Calculated properties

Calculations on Cd4Hg4S7Se [Pm] (-0.5% biaxial strain in the (001) plane) with SevenNet-0 (machine-learned potential) yield a strain energy E_s of 0.265 meV atom⁻¹ and a mean biaxial stress (tension positive) of -0.311 GPa.
Calculations on the scandium bismuth aluminum oxide ScBi₂AlO₆ [R3̄] with DFT (PBE) yield a direction-averaged hole mass m_h (harmonic mean) of 1.344 m₀.